Calculated properties

[r²SCAN+rVV10 on rev-vdW-DF2 geometries] single Cr atom on freestanding 1H-NbS₂ monolayer with one S vacancy in the top S layer (remark: not checked against measurements; assumes that the spin changes freely; noisy, as this method makes the sheet falsely magnetic): top-to-bottom penetration barrier (Eb) from the as-landed adsorbed state = 2.72 eV, activation energy for passing through the sheet from below, starting from the landing site = 2.72 eV
[DFT (r2SCAN)] amorphous InGaZnO₄ generated with a cooling rate of 270 K/ps, O atom (bonded to 2 In and 1 Ga at 1.82 to 2.09 Å), defect-free, melt-quenched sample 8 (remark: such values missed their lab check; a learned potential made the glass): ¹⁷O quadrupolar coupling constant C_Q = 5.70 MHz, electric field gradient asymmetry parameter = 0.72
[DFT (r2SCAN)] HfO₂ with the monoclinic P21/c structure and dual cation substitution by Y (9.38%) and P (9.38%), fully relaxed Hf₂₆Y₃P₃O₆₄ supercell, one special quasi-random structure (remark: not checked against measurements): minimum pseudocubic lattice parameter = 5.154 Å, intermediate pseudocubic lattice parameter = 5.218 Å, max(apc, bpc, cpc) = 5.389 Å
[B3LYP-D4/C-PCM] second transition state in the aqueous cleavage of the Si-N bond of Si(OH)3-NH2 (a cluster model of silicon nitride) by HF with H3PO4, 3 further explicit waters, etchant at 1 mol/L, its parts already together, associative path; at this point: Si-N breaks: Si–N_LG distance (LG: leaving group) = 2.831 Å, modulus of the imaginary frequency ωi = 159 cm-1
[r²SCAN+rVV10] a-In₂O₃, reaction In-O + H2O → In-OH + H-O of one molecule with one In-O bond, post-reaction structure, one 2.02 Å bond selected for a low transition state, 6 O on the attacked In, 3 In on the leaving O, angles to that bond at O of 98° and 138° (remark: a learned potential made the glass; other bonds change too; the attacked bond doesn't fully break): q_Bader(attacked In) = 1.92 e, AIM charge on the departing oxygen atom = -1.32 e, Bader charge on the O atom of the molecule = -1.34 e, Bader charge of the transferred hydrogen = 0.65 e
[scalar-relativistic Hartree-Fock] an isolated pair of neutral Ni and Tl atoms, lowest electronic state found, spin-unrestricted (remark: unlike r2SCAN's): number of unpaired electrons (nα − nβ) at r = 1.8 Å = 3, number of unpaired electrons (nα − nβ) at r = 2 Å = 3, number of unpaired electrons (nα − nβ) at r = 2.2 Å = 3
[PBE0-D3(BJ)] gaseous AuMe3(PH3): dipole moment μ = 3.62 D, ε_HOMO = -6.40 eV, computed HOMO-LUMO energy gap = 5.72 eV, zero-point vibrational correction = 357.9 kJ/mol, absolute entropy at 298 K (standard state) = 433 J/(mol K), harmonic wavenumber of the most intense infrared absorption = 1005 cm-1
[rev-vdW-DF2//r²SCAN+rVV10] RuCpEt(CO)2 adsorbed on amorphous HfO2 with 6.7 OH per nm², 0.84 intact molecules per nm² (remark: not checked against measurements; one small patch, and a learned potential made the glass): adsorption energy (negative if bound) = -0.92 eV
[PBE0-D3(BJ)] gaseous MoHBr3: energy of the broken-symmetry singlet relative to the triplet = 36.1 kJ/mol
[rev-vdW-DF2] CH₄ adsorbate on W(110) (remark: this method missed its lab check on binding energies): harmonic-oscillator adsorption free energy at 10 Pa, 200 °C = 0.66 eV, harmonic-oscillator adsorption free energy at 10 Pa, 300 °C = 0.80 eV, harmonic-oscillator adsorption free energy at 10 Pa, 400 °C = 0.95 eV
[rev-vdW-DF2//r²SCAN+rVV10] uncovered Ru(0001) surface, reaction Me* → CH2* + H* (ligand's decomposition on a metal; following CH4 → Me* + H), A = 1.01 nm² per surface cell (remark: not checked against measurements): ΔE_rxn = -0.16 eV
[r²SCAN+rVV10] α-quartz SiO2(0001) with 9.7 geminal silanols per nm², etch step (*O)2SiF(OH) + HF(g) → (*O)2SiF2 + H2O(g) (HF replacing OH), 1.44 nm² cell: E_HOMO of the reacted slab (E_vac = 0, any gas product removed) = -8.17 eV, lowest unoccupied energy level of the slab relative to vacuum after the reaction step and removal of any gaseous product = -1.96 eV, post-reaction outward dipole of the simulation cell minus that of the pre-reaction surface (any gas-phase product excluded) = -0.02 e Å
[rev-vdW-DF2] reaction Mo((CH3)3CN)2(N(CH3)2)2(g) + 7/2 CH3OH(g) → Mo(s) + 4 HN(CH3)2(g) + 7/2 CO(g) + 4 CH4(g) (remark: this method missed its lab check, putting depositions too far uphill): electronic reaction energy ΔEr = 2.57 eV, ΔG at 200 °C with each gas at 1 bar = -2.78 eV, ΔG at 300 °C with each gas at 1 bar = -3.78 eV, ΔG at 400 °C with each gas at 1 bar = -4.77 eV
[r²SCAN+rVV10] 4-formula-unit SrTiO₃ perovskite supercell with 3 Ba substituted for Sr, lowest arrangement found, (001) film clamped to the lattice of SrRuO3, space group P4mm (remark: not checked against measurements; for one orientation of the dopants): E(strained) − E(stress-free) = 19.1 meV per formula unit, average in-plane stress (tensile positive) = -3.5 GPa, imposed biaxial strain (positive values are tensile) = -1.72 %
[PBE0-D3(BJ)//ωB97X-D3(BJ)] gaseous AlCl3(py), name: trichloro(pyridine)aluminium (remark: not checked against measurements): vertical ionization energy = 10.04 eV, adiabatic ionization energy = 9.58 eV, vertical electron affinity (VEA) = 0.96 eV, adiabatic electron affinity = 1.44 eV, vertical detachment energy of the anion = 1.76 eV
[DFT (r2SCAN)] excess oxygen atom in a-TiN, energetically preferred site, mean of the cells (remark: a most stable site has a host atom moved to another place, and a lower one may have been missed; a learned potential made the glass): distance from O to the nearest host atom = 1.93 Å, coordination number of O = 3.5